According to rev-vdW-DF2//r2SCAN+rVV10, the reaction Ru(PhEt)(Et-chd) → Ru(PhEt)* + Et-chd* (Ru(PhEt)(Et-chd) = (1-ethyl-1,4-cyclohexadiene)(ethylbenzene)ruthenium) at a full inhibitor layer of acetylacetone (enol) (bound by Hacac → C5H7O2* + ½ H2; 2.7 per nm²), less one molecule per cell, on clean (111) surface of copper (1.48 nm² cell) (remark: not checked against measurements; a spectator ligand has slipped on or left its metal; the inhibitors move aside, over an unknown barrier) has a reaction energy with the products still adsorbed, referenced to the separated reactants of 0.44 eV.
At the optB88-vdW//r2SCAN+rVV10 level, the reaction HfCp(NMe2)3 → Hf(C5H5)(NMe2)2* + NMe2* (HfCp(NMe2)3 = (cyclopentadienyl)tris(dimethylamido)hafnium) on amorphous HfO2 with a surface F density of 6.7 nm⁻² (1.19 nm² cell) (remark: not checked against measurements; one patch of a glass that a learned potential made; the slab has a lower form) shows a ΔE_r for forming the adsorbed products from the non-interacting reactants, with the surface annealed of -2.41 eV.
At the optB88-vdW//r2SCAN+rVV10 level, the reaction CoCp(CO)2 → Co(C5H5)(CO)* + CO* (CoCp(CO)2 = dicarbonyl(cyclopentadienyl)cobalt) on bare Mo(110) (1.12 nm² cell) (remark: not checked against measurements) shows a ΔE_r for forming the adsorbed products from the non-interacting reactants, with the surface annealed of -4.34 eV.
According to r2SCAN+rVV10, the reaction [C3H4F3S]* + HfCl4 → Cl* + [C3H4F3S]HfCl3 at a full inhibitor layer of CF3C2H4SH (bound by CF3C2H4SH → C3H4SF3* + ½ H2; 5.7 per nm²) on clean (0001) surface of ruthenium (1.57 nm² cell) (remark: not checked against measurements) has an energy of the separated products relative to the separated reactants of 0.87 eV.